{"formula": "Ca4Au5Ga3", "sg": "Cm, monoclinic", "xc": "r2SCAN", "mean Bader charge (Ca) [e]": 1.43, "mean Bader charge (Au) [e]": -1.10, "mean Bader charge (Ga) [e]": -0.07}